At the HSE level, TiNb4 (C2/m, no. 12) shows a calculated electronic band gap of 0.00 eV.
According to GGA-PBEsol, AuInGeS4 (I-4, no. 82) has a calculated electronic band gap of 0.93 eV.